Calculated properties

formula	symmetry	case	theory	electron effective mass [m_0]
ordered W₀.₅Mo₀.₅S₁.₅Se₀.₅	P3m1	-1% (0001) biaxial strain	GFN1-xTB (tight binding)	0.94